First-principles data

| Compound | Method | Remark | ΔE of dissociation at 0 K [eV] |
|---|---|---|---|
| gas-phase dissociation AsCl2(NEtMe)⁻ → AsCl2 + NEtMe⁻ | ωB97M-V//ωB97X-D3(BJ) | not checked against measurements | 3.28 |